Computed values

| Crystal | Symmetry | Method | N(E) within ~0.4 eV of EF [states/eV per atom] |
|---|---|---|---|
| TaVCN | P3m1 | DFT-PBEsol | 0.598 |